Calculated properties

* Hf₃S₆Se₂W [C2/m, no. 12]: TM (remark: doubtful: it includes the strain energy of another functional's geometry) formation energy per atom -1.25 eV/atom
* CrCo2Se4 [C2/m]: PBEsol formation energy per atom -0.36 eV/atom
* Mg3HgS4 [Pmm2]: r²SCAN formation energy per atom -1.29 eV/atom
* CsTaCl3 [P63/mmc]: PET-OMat-S (machine-learned potential) formation energy per atom -1.38 eV/atom
* Co₂Ni₅Rh₄ [P1̄, no. 2]: HSE06 (remark: doubtful) formation energy per atom -0.18 eV/atom
* ordered Mg₂Sn₀.₂₅Si₀.₇₅O₄ [Pm, no. 6]: SevenNet-l3i5 (machine-learned potential) formation energy per atom -2.62 eV/atom
* TaGaF3 [Pm-3m]: HSE06 (remark: doubtful: it includes the strain energy of another functional's geometry) formation energy per atom -1.35 eV/atom
* HfO₄V [C2/m, no. 12]: optB88-vdW (remark: doubtful: it includes the strain energy of another functional's geometry) formation energy per atom -3.21 eV/atom